HSE06 run on Sr2Pb2SiGe (space group Pmn21) (remark: doubtful: it includes the strain energy of another functional's geometry) finished: energy of mixing ΔE_mix (reference states: SrPbSi and SrPbGe, both in space group Pnma) = 0.449 meV/atom